1. clean Si(001)-(2×1), reaction SiHCl3(g) → SiCl3* + H* (dissociative adsorption) at neighbouring atoms of two dimers in one row (bare Si and bare Si), 2.36 nm² surface cell: RPBE//r2SCAN+rVV10 (remark: not checked against measurements) adsorption energy before reaction (negative if bound) 0.17 eV